Simulation summary

SnGe14C (space group P3m1), neutral Ge vacancy defect (Vac_Ge) (site 11 of 14), 48-atom simulation cell, with respect to the elemental phases by HSE (remark: doubtful: it includes the strain energy of another functional's geometry) => defect formation energy 3.0 eV
CuGeNO (space group Pmc21) by r2SCAN+D3(BJ) => theoretical smallest direct gap 1.742 eV
Sr3SSe2 (010) surface (space group Immm), 9.2 Å thick by MACE-MPA-0+D3(BJ) (machine-learned potential) => surface energy 0.6 J/m²
Sr2LuNbO6 (space group P2_1/c), neutral Lu vacancy defect (Vac_Lu), 40 atoms/cell by DD-RSH-CAM (remark: doubtful) => theoretical widest gap near the Fermi level 2.326 eV
UCuGa (10-10) surface (space group P6_3/mmc), 4.0 Å thick by HSE => net moment 1.2 μB per atom
Fe7InCN (space group F-43m) by BEEF-vdW => volume 12 Å³ per atom
CuInAl4O8 (space group F-43m), neutral antisite Al on the In sublattice (Al_In), 56-atom simulation cell, with respect to the elemental phases by GGA-PBEsol => defect formation energy -3.4 eV
Cd2Hg2SSe3 (space group Pm), substitutional Te impurity at the Se site (Te_Se) (site 1 of 3), 1 out of 12 by HSE => theoretical widest gap near the Fermi level 0.629 eV, theoretical gap between filled and empty levels 0.629 eV
CoPt2Ni3 (10-10) surface (space group P-3m1), 4.6 Å thick by GGA-PBEsol => net moment 0.8 μB per atom
Pb5S3Se2 (space group I4/mmm), (110) surface, 6.0 Å film by r²SCAN => theoretical smallest direct gap 1.862 eV
Ca2RhIr3Sn4 (space group C222), substitutional As impurity at the Sn site (As_Sn) (site 2 of 3), 1 out of 12 by r2SCAN+SOC (remark: doubtful: it includes the strain energy of another functional's geometry) => substitution energy -0.1 eV
TaMoS3Se (space group P3m1), neutral S vacancy defect (Vac_S) (site 6 of 6), 36-atom simulation cell, with respect to the elemental phases by rVV10 => defect formation energy 2.9 eV